Compound  Space group  Theory  Mean electron mass [m_e]
cadmium zinc oxide (Cd$_{3}$Zn$_{4}$O$_{7}$)  Imm2  DFT-r2SCAN  0.10